Simulation summary

[HSE06 on r2SCAN geometries] amorphous InGaZnO4 (cooled at 270 K/ps), O atom (bonded to 1 In, 1 Ga and 1 Zn; 3.16 Å from the defect) at interstitial H (charge -1; as H on metal; nearest metals Zn at 1.6 Å, Ga at 2.4 Å, Ga at 2.6 Å, Zn at 3.3 Å and Zn at 3.4 Å) (remark: such values missed their lab check; a learned potential made the glass; usually not the lowest form at this charge; includes a lasting rearrangement of the glass): ¹⁷O quadrupolar coupling constant C_Q = 5.37 MHz